Q: What does r2SCAN give for a neutral vacant Al site (Va<sub>Al</sub>) (site 3 of 6) in Ru<sub>3</sub>CuAl<sub>6</sub> (Amm2) (30-atom simulation cell, with respect to the elemental phases)?
A: The formation enthalpy is 2.38 eV.